Simulation summary

6-layer WS2 multilayer stacked AbA BcB CaC AbA BcB AbA from the bottom up, stacking sequence read from the bottom up, capital letters denote anions; r2SCAN+rVV10 (remark: not checked against measurements); proportion of the conduction-band-edge state localised in layer 5 from the bottom 0.00 %; proportion of the conduction-band-edge state localised in layer 6 from the bottom 0.00 %
the aqueous cleavage of the Si-N bond of SiF3-NHSi(CH3)3 (a cluster model of SiCN) by F⁻, 3 further explicit waters, etchant at 1 mol/L, associative path; r2SCAN-D4/SMD//B3LYP-D4 (remark: this method missed its lab check); Gibbs free energy of the reactant complex relative to the separated reactants at 25 °C 21.4 kJ mol⁻¹; G(TS1) − G(separated reactants) for Si–F formation at 25 °C 21.8 kJ mol⁻¹; free energy of intermediate 1 (adduct) at 25 °C with respect to the separated reactants -18.0 kJ mol⁻¹; Gibbs free energy of TS2 (Si–O bond formation) relative to the separated reactants at 25 °C 19.4 kJ mol⁻¹; Gibbs free energy change from the separated reactants to the second intermediate, an adduct, at 25 °C 16.7 kJ mol⁻¹; Gibbs free energy of TS3 (2 H transfers) relative to the separated reactants at 25 °C 15.3 kJ mol⁻¹
amorphous InGaZnO_x (In/Ga/Zn molar ratio 2/1/3), O atom (bonded to 2 Ga and 2 Zn; 2.57 Å from the defect) at an O vacancy (charge +2; the missing O was bonded to 1 In, 1 Ga and 2 Zn; nearest metals Zn at 2.1 Å, Zn at 2.3 Å, In at 2.4 Å, Ga at 2.4 Å and Zn at 3.3 Å); r2SCAN (remark: not checked against measurements; a learned potential made the glass; without the cell's charged background, about 0.2 eV higher per unit of positive charge; with the core hole its sign may differ); O 1s binding energy shift in the initial-state approximation, relative to the O mean in the pristine film 1.23 eV; initial-state ΔBE(O 1s) vs. the same atom without the defect 0.99 eV
vapor-phase conversion of RhH(CO)3 into RhH2F(CO)3 via HF oxidative addition; r2SCAN-D4//ωB97X-D3(BJ) (remark: the same calculation in ωB97M-V missed its lab check on transition metals' reaction enthalpies); enthalpy of reaction at 298 K 34.4 kJ mol⁻¹
aqueous-phase scission of the silicon–oxygen bond in SiH(GeH3)2-OH (a molecular model for SiGe) by the HF2⁻ ion, microsolvated by 3 extra waters, 1 mol/L etchant, associative route; ωB97M-V/SMD//B3LYP-D4 (remark: this method missed its lab check); electronic energy of the pre-reaction complex with respect to the separated reactants -40.3 kJ mol⁻¹; Eel(TS1, Si-F formation) − Eel(separated reactants) -15.6 kJ mol⁻¹; electronic energy change on forming the intermediate adduct from the isolated reactants -28.1 kJ mol⁻¹; electronic energy change from the separated reactants to the second transition state, in which the Si–O bond is cleaved and 2 H transfers take place -8.4 kJ mol⁻¹; Eel(product complex) − Eel(separated reactants) -72.9 kJ mol⁻¹
GeSe2 with an amorphous structure, reaction Se-Se + H2S → Se-SH + H-Se of one molecule with one Se-Se bond, at one 2.34 Å bond picked for a low transition state and for a low product, with the attacked Se bonded to 1 Se and 1 Ge, and the leaving Se to 1 Se and 1 Ge at an angle of 101° to the bond; rev-vdW-DF2 on r2SCAN+rVV10 geometries (remark: not checked against measurements; a learned potential made the glass; counted from a lower form of the glass); initial-state energy (molecule next to the bond) referenced to the free gas and the bare glass -0.49 eV
a free-standing (01-12) film of 8 cation layers cut from α (corundum, R-3c) Al2O3, indexed on a 4.8 × 4.8 × 13.0 Å cell, 2×2 cell, bare, doped with 1 La for Al per 97 Å² cell, dopants in the second cation layer; LDA on r2SCAN+rVV10 geometries (remark: not checked against measurements); solution energy (taking up hexagonal La2O3 and giving off corundum) 2.706 eV per La; change in E_vac(dopant side) − E_vac(far side) due to doping 0.15 eV
HfO2 [Pca21], Al on Hf's site next to N on O's site, charge +3, at a 3-fold site of O, C1 symmetry, local vibrational mode: the highest of 2; RPBE at r2SCAN's lattice (remark: its lab check passed, but had no case like this); mode frequency (harmonic) 1117 cm⁻¹